Within r2SCAN, Sr2ZnO2(SeO4) (P2_1/c) is found to have a volume of 15.4 Å^3/atom.
Within PBEsol, YFeSi2 (Cmcm) is found to have a volume of 15.9 Å^3/atom.
CoPtGa2O6 (Pcca) was studied in r2SCAN+U, where its volume equals 10.4 Å^3/atom.
Within r2SCAN, GaNb3N6 (Cmc2_1) is found to have a volume of 10.7 Å^3/atom.
HfAsTe (Immm) was studied in r2SCAN+rVV10, where its volume equals 23.1 Å^3/atom.
ZnGaN2 (P3m1) was studied in r2SCAN, where its volume equals 12.3 Å^3/atom.
Within r2SCAN+U, CuCo3O4 (P2_1/m) is found to have a volume of 9.8 Å^3/atom.
Within r2SCAN, InGa2AlO6 (Pmma) is found to have a volume of 10.5 Å^3/atom.
Within r2SCAN+rVV10, CuIn3Te5 (Fdd2) is found to have a volume of 33.0 Å^3/atom.
Within r2SCAN, CdAs (Pbca) is found to have a volume of 23.9 Å^3/atom.
Within r2SCAN+rVV10, Sb3Te7 (P1) is found to have a volume of 35.8 Å^3/atom.
Within r2SCAN+rVV10, KrF2 (P21/c) is found to have a volume of 17.4 Å^3/atom.
ScInSb2 (Pc) was studied in r2SCAN+rVV10, where its volume equals 29.1 Å^3/atom.
ScSn2SbS6 (P-1) was studied in HSE06+D3, where its volume equals 22.4 Å^3/atom.
Within r2SCAN, Zr3Cu5 (C2/c) is found to have a volume of 15.6 Å^3/atom.
InZrSbO6 (P6_322) was studied in r2SCAN+rVV10, where its volume equals 12.4 Å^3/atom.
Within r2SCAN, Ag4CdFe2SnO8 (P2/c) is found to have a volume of 13.6 Å^3/atom.
Li2Mn2GeTe5 (Cmc21) was studied in r2SCAN, where its volume equals 31.1 Å^3/atom.
Within r2SCAN, LaAlZrO5 (C2) is found to have a volume of 11.5 Å^3/atom.
Pd3SnO5 (P2/m) was studied in r2SCAN+rVV10, where its volume equals 12.3 Å^3/atom.
Within r2SCAN+rVV10, CuTiS2 (Pm) is found to have a volume of 16.6 Å^3/atom.
Within r2SCAN, TaMo2C2 (P63/mmc) is found to have a volume of 12.1 Å^3/atom.
V2MoO5 (C2/c) was studied in r2SCAN+U, where its volume equals 10.7 Å^3/atom.
BiCu3SnS4 (Cm) was studied in r2SCAN+rVV10, where its volume equals 23.2 Å^3/atom.